At the optB86b-vdW level, the yttrium cobalt phosphide Y₂Co₅P₂ (P4/mmm, no. 123) (-1.5% biaxial strain in the (001) plane) shows a calculated electronic band gap of 0.00 eV.